Calculated properties

With r2SCAN, we obtain for RbKCu₂Se₂ (rubidium potassium copper selenide) (P-3m1) a V/N of 25 Å^3/atom. Calculations on intermetallic TaFeIrAl (F-43m) with LDA yield a density of states N(E) averaged over approximately E_F ± 0.2 eV of 0.480 states/eV per atom, an average v_F of 2.917 10⁵ m/s, a spin polarisation in the vicinity of the Fermi level of 84.54 % and a highest spin moment of any atom of 0.948 μB. With r2SCAN+SOC, we obtain for Cd1 Cu2 S1 Sn1 Te3 (Cm) (remark: doubtful: it includes the strain energy of another functional's geometry) a formation energy of -0.3 eV per atom. Calculations on Br2 Ca1 Cl1 Sb1 Sr2 (P4/mmm) with r2SCAN yield a V/N of 35 Å^3/atom.